Simulation summary

Crystal & Space group & System & Functional & Remark & Maximum local spin moment [Bohr magnetons] \\
\hline
Cs2MnCl6 & Fm-3m & (110) surface, 3.6 Å film & DFT (r2SCAN) & - & 3.010 \\
CuNiO2 & C2/m & - & hybrid DFT (HSE06) & doubtful & 1.657 \\
Li2ReBr6 & P-31m & 2D slab, 1L nanosheet & hybrid DFT (HSE06) & not the ground state & 2.289 \\
Cs3MnF7 & P4/mbm & - & DFT (r2SCAN) & - & 2.575 \\
Mg2MnPd3 (10-10) & P-3m1 & 7.6 Å slab & DFT-PBEsol & not the ground state; doubtful: the result may have an error that comes from the set-up or the analysis & 4.149 \\
FrMnBr3 (10-10) & P6_3/mmc & 13.2 Å slab & DFT (r2SCAN) & not the ground state & 4.594 \\
zircon-type TbVO4 & - & - & HISS & - & 5.915 \\
M'-type GdTaO4 & - & - & PBEsol+U & - & 6.848 \\